Computed values

When a neutral silicon vacancy in NbSi₂ (space group P6₂22) (reference state for the removed atom: pure Si) is calculated with DFT-r2SCAN (remark: not checked against measurements), the formation energy is 2.4 eV.